Computed values

Crystal & Space group & Case & Theory & Remark & Result \\
\hline
CeLaTe6 & - & 2D slab & DFT (PBEsol) & - & WF 4.75 eV \\
Ga2Al2P3As & Amm2, #38 & +5.4% shear deformation between [001] and [010] & DFT (PBEsol) & doubtful & static εr 12.2 \\